DFT results

With HISS, we obtain for a Ca₂Ge₃O₈(1 1 0) slab (space group No. 12) (15.4 Å thick film) an electron affinity χ of 2.74 eV. With r2SCAN, we obtain for a Zn₄CdTe₅(0 1 0) slab (space group No. 8) (8.7 Å thick film) an electron affinity χ of 3.27 eV. Calculations on a matlockite-type BaFCl(1 0 0) slab (4.4 Å thick film) with r2SCAN yield an electron affinity χ of 1.18 eV. Calculations on a Sn₄GeTe₅(1 0 0) slab (space group No. 79) (19.7 Å thick film) with HSE06 yield an electron affinity χ of 3.64 eV. With HISS, we obtain for a two-dimensional structure of Ga₂S₃ (space group No. 36) (2-layer slab) an electron affinity χ of 4.35 eV. Calculations on a CsClF(1 1 0) slab (space group No. 139) (9.0 Å thick film) with HISS yield an electron affinity χ of 2.00 eV. With r2SCAN, we obtain for a RuSbAs(0 1 0) slab (space group No. 14) (6.4 Å thick film) an electron affinity χ of 4.73 eV. With BLYP+D3, we obtain for an Ag₃AsS₄(1 0 0) slab (space group No. 31) (11.6 Å thick film) an electron affinity χ of 4.04 eV. Calculations on a fluorite-type UN₂(1 1 1) slab (12.1 Å thick film) with HSE06 yield an electron affinity χ of 4.37 eV. With GAM, we obtain for a P-on-S substitution (site 1 of 3) in a sheet of AlInS₃ (substituted fraction x = 1/24) (remark: doubtful) an electron affinity χ of 5.53 eV. Calculations on a (111) slab of ThCs₂I₆ (roughly 14 angstroms thick, using the ordered phase's crystallographic axes, outermost iodine atoms replaced by chlorine) with TASK yield an electron affinity χ of 1.65 eV. Calculations on a Cd₂BaCs₂Te₄(0 1 0) slab (space group No. 12) (4.7 Å thick film) with r2SCAN yield an electron affinity χ of 2.02 eV. Calculations on a two-dimensional structure of CdSbI (space group No. 11) (layer number N = 1) with HSE06+D3(BJ) yield an electron affinity χ of 4.60 eV. With vdW-DF2, we obtain for a Zn₅STe₄(1 0 0) slab (space group No. 44) (8.4 Å thick film) an electron affinity χ of 4.01 eV. Calculations on an Al₃InAs₂Sb₂(11-20) slab (space group No. 156) (10.6 Å thick film) with MS-B86bl yield an electron affinity χ of 3.74 eV. Calculations on the (010) surface of BiVO4 (space group Pbcn) (5.9 Å film) with LDA yield an electron affinity χ of 5.11 eV. With HSE06, we obtain for the (010) surface of GaAlPSb (space group Cm) (6.1 Å film) an electron affinity χ of 4.33 eV. With HSE06+D3, we obtain for a two-dimensional structure of Mn₂MgO₈ (space group No. 164) (layer number N = 1) an electron affinity χ of 6.28 eV. With HSE12, we obtain for a Na₂KCsTe₂(10-10) slab (space group No. 164) (13.9 Å thick film) an electron affinity χ of 2.40 eV. Calculations on a NbNaKOF₅(1 0 0) slab (space group No. 129) (11.9 Å thick film) with r2SCAN yield an electron affinity χ of 3.70 eV. With HISS+SOC, we obtain for an AgPSe(1 0 0) slab (space group No. 62) (6.1 Å thick film) (remark: doubtful) an electron affinity χ of 4.71 eV. Calculations on a CdRb₂Cl₂Br₂(0 0 1) slab (space group No. 139) (8.4 Å thick film) with LDA yield an electron affinity χ of 3.30 eV. Calculations on an YbBr₂(0 1 0) slab (space group No. 61) (13.5 Å thick film) with HSE06 yield an electron affinity χ of 3.17 eV. With HSE06, we obtain for the (110) surface of ZnCN2 (space group I-42d) (12.4 Å film) an electron affinity χ of 2.42 eV. Calculations on a (11-20) slab of HgMgI₂ (film thickness ~8 Å, plane indexed on the ordered lattice) with rMS-RPBEl yield an electron affinity χ of 2.69 eV. Calculations on a Na₃Fr₂Br₅(0 1 0) slab (space group No. 12) (9.3 Å thick film) with r2SCAN yield an electron affinity χ of 1.73 eV. With N12, we obtain for a Hg₂MgS₃(1 0 0) slab (space group No. 36) (12.3 Å thick film) an electron affinity χ of 4.27 eV. Calculations on an Al₂In₃N₂P₃(11-20) slab (space group No. 160) (3.8 Å thick film) with rMS-RPBEl yield an electron affinity χ of 3.48 eV. Calculations on the (11-20) surface of FrLuSe2 (space group R-3m) (6.2 Å film) with r2SCAN yield an electron affinity χ of 2.12 eV. With BEEF-vdW, we obtain for an AlYO₃ perovskite(0 0 1) slab (5.2 Å thick film) an electron affinity χ of 2.78 eV. Calculations on a Te-on-S substitution (site 1 of 3) in a sheet of Pt₂S₃Se (dopant: Te, 16.7%) with WC (remark: doubtful) yield an electron affinity χ of 4.19 eV. Calculations on a CdMgTe₂(11-20) slab (space group No. 160) (9.2 Å thick film) with LDA yield an electron affinity χ of 3.78 eV.